Crystal & Symmetry & Case & Theory & Remark & Result \\
\hline
TiMo$_2$ & Fd-3m & - & PBEsol & - & N(E) within ~0.2 eV of E$_F$ 0.576 states/eV per atom \\
MnRhCoSi & F-43m & -3% biaxial strain in the (001) plane & PBEsol & doubtful & average in-plane stress (tensile positive) -4.535 GPa \\
La2Ni4InSi3 & P-4m2 & -4.5% uniaxial strain along [100] & r2SCAN & - & N(E) within ~0.2 eV of E$_F$ 0.661 states/eV per atom; strain energy 13.49 meV per atom; axial stress under uniaxial loading (tensile positive) -5.537 GPa \\
Fe$_6$PtNi & P4/mmm & P4/mmm order with 33% unlike pairs & PBEsol+SOC & - & magnetic moment 2.10 μB/atom \\